Q: What does DFT (PBEsol) give for a neutral Ir monovacancy (next to 5 Ir, 2 Nb and 6 Ti) in Ti₅NbIr₆ [Immm] (24 atoms/cell)?
A: The density of states N(E) averaged over approximately E_F ± 0.4 eV is 0.705 states/eV per atom.

Task: estimate the HSE06+D3(BJ) result for Nb₁₀SeO₃ [Amm2] (remark: doubtful).
Answer: density of states N(E) averaged over approximately E_F ± 0.4 eV 0.495 states/eV per atom

Task: estimate the DFT (r2SCAN) result for MgMn4ZnSe6 [Amm2].
Answer: total magnetic moment per atom 1.67 μB/atom

Q: What does DFT (LDA) give for the (001) NaCrF₆ surface [Fm-3m] (thickness t = 4.1 Å) (remark: doubtful: the gap is so narrow that the bands may be crossed or inverted)?
A: The calculated energy gap is 0.02 eV.

Q: What does DFT (LDA) give for the (11-20) Sc₄InC₂S surface [P-6m2] (thickness t = 8.4 Å) (remark: doubtful)?
A: The density of states N(E) averaged over approximately E_F ± 0.2 eV is 0.417 states/eV per atom.

Task: estimate the DFT (PBEsol) result for a neutral Ba monovacancy (4-fold site) in Ba₅SbP₂ [Fmmm] (32 atoms/cell).
Answer: density of states N(E) averaged over approximately E_F ± 0.4 eV 0.438 states/eV per atom

Task: estimate the vdW-DF-cx result for a two-dimensional structure of Pb₄O₂SBr₂ [C2/m] (layer number N = 1).
Answer: CBM effective mass 0.33 mₑ

Task: estimate the PET-OMat-S (machine-learned potential) result for the (110) surface of V4W3Mn [P4/mmm] (8.5 Å film).
Answer: E_surf 2.81 J/m²

Q: What does DFT (r2SCAN) give for Y₂Au₂Zn₃ [C2/m]?
A: The unit-cell parameter a is 9.898 angstrom, the lattice parameter b is 4.483 angstrom, the c is 6.559 angstrom, the volumetric mass density is 9.323 g/cm3, the average nearest-neighbor distance ⟨d_NN⟩ is 2.712 angstrom and the cell angle beta (conventional cell) is 110.0 °.

Task: estimate the hybrid DFT (HSE06) result for ordered LaP₀.₂Sb₀.₈ [I4/mmm].
Answer: density of states N(E) averaged over approximately E_F ± 0.2 eV 0.058 states/eV per atom

Q: What does DFT (LDA) give for the (111) Sc₂Ni₆B surface [Fm-3m] (thickness t = 4.3 Å) (remark: doubtful: it includes the strain energy of another functional's geometry)?
A: The E_surf is 2.12 J/m².

Task: estimate the r2SCAN+SOC result for a neutral Ba monovacancy in Ba₂CuO₂F₂ [I4/mmm] (35 atoms/cell).
Answer: density of states N(E) averaged over approximately E_F ± 0.4 eV 0.222 states/eV per atom